DFT results

| compound | space group | case | method | theoretical band gap [eV] | measured |
|---|---|---|---|---|---|
| LaCoC | P21/c | (010) surface, 12.5 Å film | GGA-PBEsol | 0.00 | - |
| monoclinic Mg4In3Ga2(100) slab | C2/m, No. 12 | t_film = 9.2 Å | HSE | 0.00 | - |
| monoclinic Mg3ZnAl(110) slab | C2/m, No. 12 | t_film = 8.3 Å | HSE | 0.00 | - |
| orthorhombic magnesium telluride (MgTe) | Pmmn, No. 59 | - | GGA-PBEsol | 2.28 | MgTe (phase not stated): band gap 3.6 eV |
| InSbSeTe2 | R-3m | sheet, 1 layer | r2SCAN+D3(BJ) | 0.74 | - |
| RbLiBr2 | Immm | (100) surface, 4.3 Å film | PBEsol+D3 | 4.46 | - |
| monoclinic Sc8Pd4AgHgIn2 | P2/m, No. 10 | - | HSE | 0.00 | - |
| Pt4Ag2Se3S3 | P3m1 | - | GW (G0W0 from HSE06) | 0.49 | - |
| Y2Fe2CSn2 | C2/m | - | HSE | 0.00 | - |
| monoclinic Pt5Ge2 | C2/c, No. 15 | - | HISS | 0.00 | - |
| Sr2ScBiO6 | P21/c | (010) surface, 5.8 Å film | r2SCAN+D3(BJ)-ATM | 1.77 | - |
| cubic TiV2Mo(110) slab | F-43m, No. 216 | t_film = 6.5 Å | HSEsol+SOC | 0.00 | - |